DFT results

Q: What does rev-vdW-DF2 give for gaseous C3H12BN (SMILES [BH3-][NH2+]CCC) (derived from the crystal (space group P21/c, 4 formula units per primitive cell))?
A: The total dipole moment μ<sub>tot</sub> is 5.79 D, the smallest harmonic vibrational wavenumber ν̃_min is 86 cm-1 and the ⟨B–N⟩ is 1.634 angstrom.

Task: estimate the ωB97X-D3(BJ) result for gaseous PtOCl2(CO)2 (remark: a species has a lower, rearranged form).
Answer: μ<sub>tot</sub> 5.85 D